DFT results

* Hf3ZrS5Se3 (P3m1): DD-RSH-CAM calculated largest Eg near the Fermi energy 0.862 eV, calculated ε(lowest unoccupied) − ε(highest occupied) 0.862 eV
* Ca2PdAu (P4/mmm), neutral Au vacancy (V_Au), 32-atom supercell, referenced to the pure elements: optB88-vdW (remark: doubtful: it includes the strain energy of another functional's geometry) formation energy 1.6 eV